Calculated properties

r2SCAN+rVV10 predicts that a freestanding AlN thin film with (11-20) orientation and 16 cation layers derived from the wurtzite structure (P63mc) (clean surface) (remark: not checked against measurements) has a ⟨M–N⟩ bond length of 3-coordinated surface N atoms of 1.81 Å and an average net atomic charge (Bader) of surface nitrogen with 3 cation neighbors of -2.35 e.
ωB97M-V/SMD//B3LYP-D4 gives neutral aqueous hydrolysis of SiHF2–GeH3 (a cluster mimicking SiGe) at the Si–Ge bond (in neat water with 3 additional explicit waters, associative route) (remark: this method missed its lab check; ωB97M-V's barriers for Ge and SiGe are far above those from measured etch rates) a Gibbs free energy of activation ΔG‡ at 25 °C for the greatest climb from the reactants or any previously reached minimum of 63.1 kJ/mol and a log10(k_Eyring/s⁻¹) per bond at 25 °C in pure water of 1.7.